| formula | symmetry | case | functional | remark | result | measured |
|---|---|---|---|---|---|---|
| Tl₄Bi₃MnS₈ | R3̄m | - | r²SCAN+rVV10 | - | magnetic moment 0.3 Bohr magnetons per atom | - |
| CuHgSeCl | Pbam | - | DFT (r2SCAN) | - | energy above the convex hull 2 meV atom⁻¹; cohesion energy 2.52 eV/atom; mass density 6.54 g cm⁻³; ΔEf with SOC -0.472 eV/atom | CuHgSeCl (orthorhombic): density 6.67 g/cm³ (X-ray density from lattice parameters, X-ray diffraction) |
| MnNi₂Ir₆ | P1̄ | - | DFT (r2SCAN) | - | mean atomic volume 13 A^3/atom | - |
| RbK2CeBr6 | P21/c | - | r²SCAN+U | - | formation enthalpy -2.1 eV/atom | - |
| RbFePuSe3 | P21/m | - | r²SCAN+rVV10 | - | mean Bader effective charge QB of Rb 0.81 e; mean Bader effective charge QB of Fe 0.80 e; mean Bader effective charge QB of Pu 1.73 e; mean Bader effective charge QB of Se -1.11 e | - |
| HfNiCuAl | P3̄m1 | - | DFT (r2SCAN) | - | 3p-projected electron count per Al site in the occupied bands 2.6; occupied Al 3p band center relative to the Fermi level -3.16 eV | - |
| FeIr₅ | Cm | - | DFT (r2SCAN) | - | N(EF) including spin-orbit coupling 0.91 per eV per atom; cohesion energy calculated with SO coupling 6.13 eV/atom | - |
| C₃₀H₄₄P₂PtS₂ | P1̄ | - | r²SCAN+rVV10 shifted to the HSE06 gap | - | photon energy hν at the 1 per micron onset of direct absorption 3.62 eV; calculated blueshift of the absorption onset from the bandgap 0.02 eV; photon energy hν at the 10 per micron onset of direct absorption 3.62 eV; α_direct at λ = 589 nm 0.00 per μm; ideal solar conversion efficiency of a 0.5 micron thick PV cell without phonon-assisted absorption 0.8 % | - |
| barium monoselenide | R3m | - | r²SCAN+rVV10 | - | 5p-projected electron count per Ba site in the occupied bands 6.0; VBM-referenced center of mass of the occupied Ba 5p partial DOS -12.22 eV; 4p-projected electron count per Se site in the occupied bands 5.5; VBM-referenced center of mass of the occupied Se 4p partial DOS -0.99 eV | - |
| ScHfSn₄ | Amm2 | - | DFT (r2SCAN) | - | elastic constant C44 46.4 GPa; elastic constant C55 51.4 GPa; elastic constant C66 71.9 GPa | - |
| Ni₅Rh₅Ir₂ | C2/m | - | DFT (r2SCAN) | - | magnetic moment 0.5 Bohr magnetons per atom | - |
| C₁₆H₁₆N₂O | P1̄ | - | r²SCAN+rVV10 | - | valence-band separation Ev1 − Ev2 0.19 eV | - |
| K₂Zr₆O₁₃ | C2/m | - | DFT (r2SCAN) | - | formation enthalpy -3.4 eV/atom | - |
| Rb₃CeY₂S₆ | C2/m | - | r²SCAN+rVV10 | - | mean atomic volume 28 A^3/atom | - |
| SrAg₂GaGe | I4mm | - | DFT (r2SCAN) | - | average QTAIM atomic volume of Sr 19.4 Å³; average QTAIM atomic volume of Ag 22.4 Å³; average QTAIM atomic volume of Ga 20.2 Å³; average QTAIM atomic volume of Ge 23.7 Å³ | - |
| barium fluorozirconate | R3̄m | - | r²SCAN shifted to the HSE06 gap | - | photon energy hν at the 1 per micron onset of direct absorption 8.97 eV; calculated blueshift of the absorption onset from the bandgap 0.18 eV; photon energy hν at the 10 per micron onset of direct absorption 9.09 eV; α_direct at λ = 589 nm 0.00 per μm; ideal solar conversion efficiency of a 0.5 micron thick PV cell without phonon-assisted absorption 0.0 % | - |
| NiF3 | C2/m | - | r²SCAN+U+rVV10 | - | formation enthalpy -1.8 eV/atom | - |
| TaNi₂Ir | P4/mmm | - | DFT (r2SCAN) | - | reflectance at 450 nm 60 %; reflectance at 550 nm 64 %; reflectance at 633 nm 65 %; reflectance at 650 nm 64 % | - |
| Rh2ZnB2 | I4/mmm | - | DFT (r2SCAN) | - | elastic constant C11 336 GPa; elastic constant C12 143 GPa; elastic constant C13 162 GPa; elastic constant C33 320 GPa; elastic constant C44 130 GPa; elastic constant C66 89.2 GPa | - |
| Hf2Ta3Ru | P63/mmc | - | DFT (r2SCAN) | metallic, and in good metals electrons carry most of the heat | Pugh's ratio B/G 2.18; longitudinal elastic wave velocity (vl) 4.54 km s⁻¹; transverse speed of sound 2.42 km s⁻¹; average speed of sound 2.70 km s⁻¹; θD 302 K; minimal lattice thermal conductivity (k_min) 0.73 W m-1 K-1 | - |
| Pt2RhTe6 | C2/m | - | r²SCAN+rVV10 | - | 5p-projected electron count per Te site in the occupied bands 4.1; occupied Te 5p band center relative to the Fermi level -3.23 eV | - |
| Rb₂Mg(CO₃)₂ | R3̄m | - | DFT (r2SCAN) | - | calculated band-gap energy 5.0 eV | - |
| Na₃Np₂PuSe₆ | C2/m | - | r²SCAN+rVV10 shifted to the HSE06 gap | - | static refractive index n(0) 2.62; high-frequency relative permittivity 6.87; real refractive index (589 nm) 2.32; optical anisotropy Δn in the long-wavelength limit 0.504; birefringence at a wavelength of 589 nm 0.194; photon energy hν at the 1 per micron onset of direct absorption 1.69 eV | - |
| C₄H₆N₂O₃ | P2₁2₁2₁ | - | r²SCAN+rVV10 | - | calculated band-gap energy 3.5 eV | - |
| K₂CeUO₆ | Fm3̄m | - | r²SCAN shifted to the HSE06 gap | - | static refractive index n(0) 2.05; high-frequency relative permittivity 4.21; real refractive index (589 nm) 2.12; Abbe number Vd 19; photon energy hν at the 1 per micron onset of direct absorption 4.08 eV; calculated blueshift of the absorption onset from the bandgap 0.27 eV | - |
| MnThBr₆ | P3̄1m | - | r²SCAN+U+rVV10 | - | shortest Mn–Br bond length 2.71 angstrom; shortest Th–Br bond length 2.85 angstrom | - |
| CsSbCl₄ | C2/m | - | r²SCAN+rVV10 | - | shear modulus μ 8.1 GPa; modulus of elasticity in tension 20.9 GPa; Poisson coefficient 0.29; mass density 3.62 g cm⁻³; bulk modulus −V(∂P/∂V) 16.5 GPa; universal anisotropy factor AU 0.57 | - |
| BiHfGe2O8 | I-4m2 | - | DFT (r2SCAN) | - | real permittivity ε′ at 633 nm 4.5; imaginary part of the dielectric function at 633 nm 1.2 | - |
| TlCuHgBr₄ | P2₁/m | - | r²SCAN+rVV10 | - | 6s-projected electron count per Tl site in the occupied bands 2.0; VBM-referenced center of mass of the occupied Tl 6s partial DOS -4.03 eV; 6p-projected electron count per Tl site in the occupied bands 0.8; 3d-projected electron count per Cu site in the occupied bands 9.7; VBM-referenced center of mass of the occupied Cu 3d partial DOS -1.28 eV; 5d-projected electron count per Hg site in the occupied bands 10 | - |
| CaLa2Sn5 | Cmcm | - | DFT (r2SCAN) | - | mean atomic volume 29 A^3/atom | - |
| NaBa₃US₆ | R3̄c | - | r²SCAN+rVV10 | - | electric field gradient Vzz at Na -0.75 ×10²¹ V/m²; quadrupole asymmetry parameter for sodium 0.00; absolute value of eQV_zz/h at the sodium nucleus 1.88 MHz; Na NQR frequency ν_NQR (highest line) 0.942 MHz; electric field gradient Vzz at Ba -6.18 ×10²¹ V/m²; quadrupole asymmetry parameter for barium 0.71 | - |
| La₂MgIr₄Ge₃ | P4̄m2 | 193Ir Mössbauer spectroscopy | DFT (r2SCAN) | - | site-averaged isomer shift δIS (rel. to Ir metal) 0.31 mm/s | - |